transition-state theory on ωB97M-V//r²SCAN+rVV10 predicts that tetrakis(ethylmethylamido)hafnium adsorbed on a full inhibitor layer of acetic acid (bound by AcOH + OH* → C2H3O2* + H2O; 3.4 per nm²), less one molecule per cell, on amorphous SiO2 with 4.1 OH/nm² (1.45 nm² cell, gas at 10 Pa) (remark: not checked against measurements; one patch of a glass that a learned potential made; the slab has a lower form; with estimated vibrations) has a log₁₀ of the equilibrium fractional surface coverage of the undissociated molecule at 250 °C, reactions excluded of -12.1.